Simulation summary

Compound & Space group & Theory & Remark & Result \\
\hline
Ba$_{2}$WN$_{3}$ & P$\bar{1}$ & DFT (r2SCAN) & - & one-dimensional r.m.s. amplitude of vibration of barium atoms at 298 K 0.098 Å; one-dimensional r.m.s. amplitude of vibration of tungsten atoms at 298 K 0.074 Å; one-dimensional r.m.s. amplitude of vibration of nitrogen atoms at 298 K 0.108 Å \\
LiYbSb & Pnma & r2SCAN + spin-orbit coupling & The undoped crystal's own electrons and holes change the coefficient by 10 μV/K or more up to 10²¹ per cm³ at 300 K, up to 10²¹ at 600 K and up to 10²¹ at 900 K, and the second set's often at heavier doping and lower temperature too. Those values, of which some even have their sign reversed, hang on the overlap, and on giving electrons and holes the same relaxation time. r2SCAN can close a real gap; The holes are so heavy that they may hop rather than move in bands, which the calculation assumes & intrinsic a-axis thermopower at 300 K -66 uV/K; intrinsic a-axis thermopower at 600 K -79 uV/K; intrinsic a-axis thermopower at 900 K -79 uV/K; undoped b-axis Seebeck coefficient at 300 K -88 uV/K; undoped b-axis Seebeck coefficient at 600 K -81 uV/K; undoped b-axis Seebeck coefficient at 900 K -73 uV/K \\
YScO3 & Ibca & DFT (r2SCAN) & - & isochoric specific heat capacity (298 K) 0.538 J/g·K \\
CaAg$_{2}$O$_{4}$ & I4$_{1}$/a & r2SCAN + spin-orbit coupling & The undoped crystal's own electrons and holes change the coefficient by 10 μV/K or more up to 10¹⁸ per cm³ at 900 K, and the second set's often at heavier doping and lower temperature too. Those values hang on the gap, and on giving electrons and holes the same relaxation time. r2SCAN usually makes a gap too narrow. HSE06 gives these bands a gap of 2.48 eV & intrinsic a-axis thermopower at 900 K -480 uV/K; thermoelectric power of the undoped crystal parallel to the c axis at 900 K -346 uV/K \\